| crystal | symmetry | case | functional | remark | result |
|---|---|---|---|---|---|
| ordered Ga0.75Al0.25Sb | Cm | - | PBEsol | - | computed band gap Eg 0.20 eV |
| SnS2 | Pa-3 | - | optB88-vdW | - | minimum optical phonon frequency ω_min at the Γ point (imaginary modes negative) -55.61 cm-1 |
| ScGa2Al3N6 | P3m1 | - | PBE | doubtful | electron band mass 1.04 m0 |
| PtPdGeSi | Pmn21 | -1% uniaxial strain along [001] | PBEsol | - | length of lattice vector a 3.587 Å; unit-cell parameter b 5.712 Å; lattice constant c 5.989 Å; crystal density 10.88 g cm⁻³; average nearest-neighbor distance ⟨dNN⟩ 2.448 Å; shortest Pd–X distance (X in the first shell) 2.481 Å |